{"formula": "Ta19Ba16.8O64.2 glass", "xc": "r²SCAN with HSE06's shift", "remark": "a learned potential made the glass", "calculated Tauc gap [eV]": 5.32, "refractive index at 633 nm": 1.892}
{"formula": "Hf18Nb9.5Zn6.4O66.1 glass", "xc": "r²SCAN with HSE06's shift", "remark": "a learned potential made the glass", "calculated Tauc gap [eV]": 4.29, "refractive index at 633 nm": 2.163}
{"formula": "Si20.8Al13.3B1.8O64.2 glass", "xc": "r²SCAN with HSE06's shift", "remark": "a learned potential made the glass", "calculated Tauc gap [eV]": 6.52, "refractive index at 633 nm": 1.511}
{"formula": "amorphous Ti57La23Nb11Al9 oxide", "xc": "r²SCAN with HSE06's shift", "remark": "a learned potential made the glass", "calculated Tauc gap [eV]": 4.26, "refractive index at 633 nm": 2.202}
{"formula": "Zr18.8Ta8.6Hf4.5O68.1 glass", "xc": "r²SCAN with HSE06's shift", "remark": "a learned potential made the glass", "calculated Tauc gap [eV]": 4.87, "refractive index at 633 nm": 2.179}
{"formula": "amorphous Hf50Si29Nb11La10 oxide", "xc": "r²SCAN with HSE06's shift", "remark": "a learned potential made the glass", "calculated Tauc gap [eV]": 4.74, "refractive index at 633 nm": 1.899}
{"formula": "B19.8Si11.4Ti5.5O63.4 glass", "xc": "r²SCAN with HSE06's shift", "remark": "a learned potential made the glass", "calculated Tauc gap [eV]": 4.82, "refractive index at 633 nm": 1.592}
{"formula": "Si24.5Ca13.2O62.3 glass", "xc": "r²SCAN with HSE06's shift", "remark": "a learned potential made the glass", "calculated Tauc gap [eV]": 6.38, "refractive index at 633 nm": 1.577}
{"formula": "Si–Ca–O–N glass (26.2 at.% Si, 13.5 at.% Ca, 48.8 at.% O and 11.4 at.% N)", "xc": "r²SCAN with HSE06's shift", "remark": "a learned potential made the glass", "calculated Tauc gap [eV]": 5.58, "refractive index at 633 nm": 1.690}
{"formula": "Al13.4Si13.4B6.9Mg4.6O61.8 glass", "xc": "r²SCAN with HSE06's shift", "remark": "a learned potential made the glass", "calculated Tauc gap [eV]": 6.27, "refractive index at 633 nm": 1.567}
{"formula": "La18.5Ta11.1Mg3.2Hf2.9O64.3 glass", "xc": "r²SCAN with HSE06's shift", "remark": "a learned potential made the glass", "calculated Tauc gap [eV]": 5.11, "refractive index at 633 nm": 2.052}
{"formula": "Ge28.6Si3.4La1.7O66.4 glass", "xc": "r²SCAN with HSE06's shift", "remark": "a learned potential made the glass", "calculated Tauc gap [eV]": 4.94, "refractive index at 633 nm": 1.676}
{"formula": "Ta22.4Ge5.7Bi1.8O70.1 glass", "xc": "r²SCAN with HSE06's shift", "remark": "a learned potential made the glass", "calculated Tauc gap [eV]": 4.66, "refractive index at 633 nm": 2.013}
{"formula": "GeSbTeSe glass (atomic ratio Ge:Sb:Te:Se = 11:9:56:24)", "xc": "r²SCAN with HSE06's shift", "remark": "a learned potential made the glass; this method failed a lab check: Tauc gap, between like materials", "calculated Tauc gap [eV]": 0.733}
{"formula": "Ca–Al–Si–O–N glass (15.8 at.% Ca, 15 at.% Al, 13.2 at.% Si, 38.6 at.% O and 17.4 at.% N)", "xc": "r²SCAN with HSE06's shift", "remark": "a learned potential made the glass", "calculated Tauc gap [eV]": 5.13, "refractive index at 633 nm": 1.794}
{"formula": "amorphous Zr41Al28La20Nb11 oxide", "xc": "r²SCAN with HSE06's shift", "remark": "a learned potential made the glass", "calculated Tauc gap [eV]": 4.68, "refractive index at 633 nm": 2.041}
{"formula": "Al–La–O–N glass (29.8 at.% Al, 15.4 at.% La, 29.1 at.% O and 25.8 at.% N)", "xc": "r²SCAN with HSE06's shift", "remark": "a learned potential made the glass", "calculated Tauc gap [eV]": 3.70, "refractive index at 633 nm": 2.094}
{"formula": "GeAsTeSe glass (atomic ratio Ge:As:Te:Se = 25:27:18:30)", "xc": "r²SCAN with HSE06's shift", "remark": "a learned potential made the glass; this method failed a lab check: Tauc gap, between like materials", "calculated Tauc gap [eV]": 0.961}
{"formula": "Al28.7Ba14.1O57.2 glass", "xc": "r²SCAN with HSE06's shift", "remark": "a learned potential made the glass", "calculated Tauc gap [eV]": 5.28, "refractive index at 633 nm": 1.694}
{"formula": "amorphous Sb5Se82S13", "xc": "r²SCAN with HSE06's shift", "remark": "a learned potential made the glass; this method failed a lab check: Tauc gap, between like materials", "calculated Tauc gap [eV]": 1.51}
{"formula": "AsTeSe glass (atomic ratio As:Te:Se = 31:31:38)", "xc": "r²SCAN with HSE06's shift", "remark": "a learned potential made the glass; this method failed a lab check: Tauc gap, between like materials", "calculated Tauc gap [eV]": 0.940}
{"formula": "Ta13.1La10.2Hf9.5O67.2 glass", "xc": "r²SCAN with HSE06's shift", "remark": "a learned potential made the glass", "calculated Tauc gap [eV]": 4.99, "refractive index at 633 nm": 2.092}
{"formula": "amorphous Si50Mg27Y23 oxide", "xc": "r²SCAN with HSE06's shift", "remark": "a learned potential made the glass", "calculated Tauc gap [eV]": 6.22, "refractive index at 633 nm": 1.681}
{"formula": "B15.8Zn12.1Al10Zr3.8O58.3 glass", "xc": "r²SCAN with HSE06's shift", "remark": "a learned potential made the glass", "calculated Tauc gap [eV]": 5.29, "refractive index at 633 nm": 1.741}